In5GaP2Sb4 [Pmm2], neutral Ga self-interstitial (Ga_i), relative to the pure elements, supercell of 24 atoms by rMS-RPBEl (remark: doubtful: it includes the strain energy of another functional's geometry) → formation energy 1.26 eV
Nb2CrIr9 [P4/mmm], neutral Nb vacancy defect (Vac_Nb), relative to the pure elements, supercell of 48 atoms by r²SCAN → formation energy 4.64 eV
Mg8YAg4 [C2/m], neutral antisite Mg on the Ag sublattice (Mg_Ag), relative to the pure elements, supercell of 26 atoms by AM05 (remark: doubtful: it includes the strain energy of another functional's geometry) → formation energy 0.46 eV
Ge6SSeTe4 [P1], neutral Te vacancy defect (Vac_Te) (site 1 of 4), relative to the pure elements, supercell of 24 atoms by rev-vdW-DF2 (remark: doubtful: it includes the strain energy of another functional's geometry) → formation energy 2.29 eV
YGa2AlN4 [Pmm2], neutral antisite Al on the Y sublattice (Al_Y), relative to the pure elements, supercell of 32 atoms by r²SCAN → formation energy 0.00 eV
Co6ZrSi4 [P-6m2], neutral H interstitial defect (H_i), relative to the pure elements, supercell of 33 atoms by PET-OMat-S (machine-learned potential) → formation energy 0.45 eV
Cs2MgPb [Cmcm], neutral Pb vacancy defect (Vac_Pb), relative to the pure elements, supercell of 32 atoms by r²SCAN → formation energy 2.10 eV
Ir2ZnGa [Fm-3m], neutral Ga vacancy defect (Vac_Ga), relative to the pure elements, supercell of 32 atoms by r²SCAN (remark: doubtful) → formation energy 3.50 eV